{"compound": "Na4CoO3", "space_group": "Cc", "method": "HSE06", "maximum absolute site-projected moment within Co spheres [μB]": 2.42, "maximum absolute site-projected moment within O spheres [μB]": 0.16}
{"compound": "Hf3Ni2Zn9", "space_group": "Immm", "method": "r2SCAN", "5d orbital population per Hf atom (occupied states)": 3.7, "Hf 5d-band center vs. E_F (occupied states) [eV]": -2.26, "3d orbital population per Ni atom (occupied states)": 9.0, "Ni 3d-band center vs. E_F (occupied states) [eV]": -2.02, "3d orbital population per Zn atom (occupied states)": 9.9, "Zn 3d-band center vs. E_F (occupied states) [eV]": -7.49}
{"compound": "Au4Sn3", "space_group": "I-43d", "method": "r2SCAN", "bulk modulus [GPa]": 88}
{"compound": "Li2HgSI2", "space_group": "Cmc2_1", "method": "r2SCAN+rVV10", "modulus of the sulfur nuclear quadrupole coupling e²Qq/h [MHz]": 24.7, "maximum sulfur nuclear quadrupole resonance (NQR) frequency [MHz]": 12.7, "main component V_zz of the EFG tensor at I [×10²¹ V/m²]": -4.43, "EFG asymmetry parameter η at the I site": 0.59, "modulus of the iodine nuclear quadrupole coupling e²Qq/h [MHz]": 73.7, "maximum iodine nuclear quadrupole resonance (NQR) frequency [MHz]": 20.8}
{"compound": "SrNi10P6", "space_group": "Pnma", "method": "r2SCAN", "interband contribution to ε_2 at 0.5 eV": 74, "interband contribution to ε_2 at 0.75 eV": 54, "interband contribution to ε_2 at 1 eV": 41, "interband contribution to ε_2 at 1.25 eV": 32, "interband contribution to ε_2 at 1.5 eV": 29, "interband contribution to ε_2 at 2 eV": 17}
{"compound": "SrLaPdPt", "space_group": "Amm2", "method": "r2SCAN", "ΔH_f [eV per atom]": -0.9}
{"compound": "C12H12FeN10O2", "space_group": "P21/c", "method": "r2SCAN+rVV10", "m*_DOS (electrons) [m_e]": 7.4, "effective density of states in the conduction band at 300 K [per cm³]": 5.1e+20, "spacing of the two lowest CBs [eV]": 0.00, "density-of-states mass m_d* for holes [m_e]": 23, "300 K effective density of valence-band states N_V [per cm³]": 2.8e+21, "splitting of the top two valence bands [eV]": 0.00}
{"compound": "LaW2B6", "space_group": "Immm", "method": "r2SCAN", "reflectance at a wavelength of 450 nm [%]": 44, "reflectance at a wavelength of 550 nm [%]": 49, "reflectance at a wavelength of 633 nm [%]": 53, "reflectance at a wavelength of 650 nm [%]": 54}
{"compound": "Zr2AuN", "space_group": "Cmcm", "method": "r2SCAN", "Fermi-level DOS projected onto Zr 4d orbitals (per eV per Zr atom)": 0.37, "Fermi-level DOS projected onto Au 5d orbitals (per eV per Au atom)": 0.044, "Fermi-level DOS projected onto N 2p orbitals (per eV per N atom)": 0.047}
{"compound": "La4Ti5Si4O22", "space_group": "C2/m", "method": "HSE06", "calculated electronic band gap [eV]": 1.1}
{"compound": "PrOs4B4", "space_group": "P4_2/n", "method": "r2SCAN", "mean atoms-in-molecules (AIM) charge on Pr [e]": 1.70, "mean atoms-in-molecules (AIM) charge on Os [e]": -0.25, "mean atoms-in-molecules (AIM) charge on B [e]": -0.17}
{"compound": "Zr2V17", "space_group": "R-3m", "method": "r2SCAN", "average Bader volume of Zr [Å³]": 15.6, "average Bader volume of V [Å³]": 14.7}
{"compound": "SrBi2PtO6", "space_group": "R3", "method": "r2SCAN", "6s orbital population per Bi atom (occupied states)": 1.8, "normalized first moment of the occupied Bi 6s projected density of states about the VBM [eV]": -9.34, "6p orbital population per Bi atom (occupied states)": 1.4, "normalized first moment of the occupied Bi 6p projected density of states about the VBM [eV]": -4.00, "5d orbital population per Pt atom (occupied states)": 7.6, "normalized first moment of the occupied Pt 5d projected density of states about the VBM [eV]": -3.76}
{"compound": "CaFeCmHfO6", "space_group": "F-43m", "method": "r2SCAN+U", "Fe spin moment magnitude (with SOC) [μB]": 3.98, "size of the spin moment μ_S per curium atom with spin-orbit interaction included [μB]": 6.60}
{"compound": "Cu2PtSi", "space_group": "Immm", "method": "r2SCAN", "shear modulus [GPa]": 43.2, "modulus of elasticity in tension [GPa]": 120, "transverse contraction ratio": 0.40, "density ρ [g/cm3]": 11.5, "bulk modulus B [GPa]": 192, "universal anisotropy": 9.0}
{"compound": "NiIn2GeO6", "space_group": "R3", "method": "r2SCAN+U", "ΔH_f [eV per atom]": -1.8}